Calculated properties

Calculations on neutral V_Fe in GaIrFe in No. 189 (27-atom cell, from the pure elements) with DFT (PBEsol) yield an E_f of 1.32 eV.

With DFT (PBEsol), we obtain for the (100) surface of GaAg3Sr in No. 107 (4.7 Å film) a surface formation energy of 0.79 J m⁻².

Calculations on a (10-11)-oriented film of SnMgP (about 8 Å thick (on the ordered crystal's own axes), with Si for the outermost Sn) with DFT-LDA yield a density of electronic states g(E) within roughly 0.2 eV on either side of the Fermi level of 0.489 states/eV per atom.

With rVV10, we obtain for an ultrathin sheet of Ta2Te2Se in No. 12 (2 layers) a density of electronic states g(E) within roughly 0.2 eV on either side of the Fermi level of 0.437 states/eV per atom.

With r2SCAN meta-GGA, we obtain for ordered Ba0.5Ca0.5As in No. 187 a mean atomic volume of 31.6 Å3/atom.

With r2SCAN meta-GGA, we obtain for P substituting for Se (next to 3 Pd) in a sheet of PdSnSe3 (1 in 12) an E_vac − EF of 5.37 eV.

Calculations on Ni_Co in SnCoLa5 in No. 123 (1 in 4) with PET-OMat-S (machine-learned potential) yield a substitutional energy of -0.33 eV.

With HISS, we obtain for an ultrathin sheet of VZr2Se6 a maximum site-projected spin moment of 1.201 μ_B.

With DFT (PBEsol), we obtain for Al4Ni2PtCo in No. 99 a net spin moment of 0.05 μ_B/atom.

With r2SCAN+rVV10, we obtain for neutral Cu_i in CrSr2BaF8 in No. 2 (36-atom cell, from the pure elements) an E_f of 2.95 eV.

With r2SCAN meta-GGA, we obtain for neutral V_La (site 2 of 4) in H-type lanthanum disilicate (44-atom cell) a net spin magnetic moment per cell of 3 μ_B and a maximum site-projected spin moment of 0.570 μ_B.

With PBEsol+DMFT, we obtain for Sb_Sn in SnVS2Se2 in No. 164 (1 in 4) a maximum long-time d-shell magnetic moment in the paramagnetic phase of 0.926 μ_B and a largest instantaneous d-electron local moment of 1.991 μ_B.

Calculations on Y2FeAl4Ga2 in I4/mmm with DFT (PBEsol) yield a formation enthalpy of -0.48 eV per atom.

With DFT-LDA, we obtain for the (10-10) surface of β-calcium nitride (7.1 Å film) (remark: doubtful: it includes the strain energy of another functional's geometry) a surface formation energy of 1.06 J m⁻².

With DFT (PBEsol), we obtain for Sn3Pb2SrSe9 in No. 5 a formation energy referenced to the Amm2 phases of PbSnSe3 and SrSnSe3 of 0.071 meV atom⁻¹.

Calculations on Al4CrHf in No. 51 with PBEsol+DMFT yield a calculated energy band gap of 0.00 eV.